amorphous (TiO2)0.84(HfO2)0.16 by r2SCAN with HSE06's shift (remark: a learned potential made the glass) => theoretical Tauc band gap 4.13 eV, refractive index at 633 nm 2.361
amorphous Si66B19Ge15 oxide by r2SCAN+rVV10 (remark: a learned potential made the glass) => mass density 2.338 g/cm³, Young's modulus 43.6 GPa, average cation coordination number 3.81, mean bond length 1.603 Å, energy of formation from the elements -2.70 eV/atom
amorphous Fe67Hf8B25 by DFT-r2SCAN (remark: a learned potential made the glass) => mass density 8.292 g/cm³, average CN 11.9, mean bond length 2.491 Å, energy of formation from the elements -0.0414 eV/atom
amorphous In20Ge12As9Te59 by r2SCAN+rVV10 (remark: a learned potential made the glass) => mass density 5.593 g/cm³, Young's modulus 25.2 GPa, average CN 3.01, mean bond length 2.776 Å, energy of formation from the elements -0.125 eV/atom
amorphous (Ga2O3)0.29(SnO2)0.374(ZnO)0.335 by r2SCAN with HSE06's shift (remark: a learned potential made the glass) => refractive index at 633 nm 1.995
amorphous (HfO2)0.675(Nb2O5)0.252(Al2O3)0.073 by r2SCAN with HSE06's shift (remark: a learned potential made the glass) => theoretical Tauc band gap 4.33 eV, refractive index at 633 nm 2.122
amorphous (HfO2)0.414(Al2O3)0.183(SiO2)0.308(ZrO2)0.095 by r2SCAN with HSE06's shift (remark: a learned potential made the glass) => theoretical Tauc band gap 5.81 eV, refractive index at 633 nm 1.816
amorphous As31Ge18S43.9Te7.1 by r2SCAN+D3 (remark: a learned potential made the glass) => form. energy -0.106 eV/atom
amorphous Al0.49La0.29Hf0.13Si0.09O1.447N0.109 by DFT-r2SCAN (remark: a learned potential made the glass) => static dielectric constant ε0 14.4
amorphous (Ta2O5)0.695(ZnO)0.305 by DFT-r2SCAN (remark: a learned potential made the glass) => static dielectric constant ε0 18.0
amorphous Ge13Sb8Te79 by r2SCAN+rVV10 (remark: a learned potential made the glass) => mass density 5.604 g/cm³, Young's modulus 18.9 GPa, average CN 2.52, mean bond length 2.787 Å, energy of formation from the elements 0.0737 eV/atom
amorphous Zr50Ni20N30 (at.%) by DFT-r2SCAN (remark: a learned potential made the glass) => mass density 6.925 g/cm³, average CN 10.0, mean bond length 2.741 Å, energy of formation from the elements -1.06 eV/atom
amorphous (ZrO2)0.471(La2O3)0.183(Y2O3)0.124(HfO2)0.222 by r2SCAN+rVV10 (remark: a learned potential made the glass) => mass density 6.337 g/cm³, Young's modulus 119 GPa, average cation coordination number 6.57, mean bond length 2.271 Å, energy of formation from the elements -3.75 eV/atom
amorphous (In2O3)0.361(SnO2)0.639 by r2SCAN with HSE06's shift (remark: a learned potential made the glass) => refractive index at 633 nm 2.110
amorphous Bi44Si40Pb16 oxide by r2SCAN+rVV10 (remark: a learned potential made the glass) => mass density 6.480 g/cm³, Young's modulus 52.3 GPa, average cation coordination number 4.80, mean bond length 2.111 Å, energy of formation from the elements -2.10 eV/atom
amorphous (HfO2)0.87(MgO)0.13 by r2SCAN+rVV10 (remark: a learned potential made the glass) => mass density 8.979 g/cm³, Young's modulus 139 GPa, average cation coordination number 6.21, mean bond length 2.096 Å, energy of formation from the elements -3.65 eV/atom